Within MACE-MPA-0 (machine-learned potential), MgLaScZrO (space group Pmmm) (remark: doubtful: the cell and its end members may not have kept one structure) is found to have a ΔH_mix relative to MgSc2ZrO (P4/mmm) and MgLa2ZrO (P4/mmm) of 40.28 meV atom⁻¹.